Computed values

Crystal, Space group, Case, Theory, Cell volume per atom [Å³ per atom]
BaAl2PbO6, No. 148, -, B1WC, 14.5
Cs2Hg2Br2I3Cl, No. 6, -0.8% axial strain in the [001] direction, DFT-PBEsol, 43.0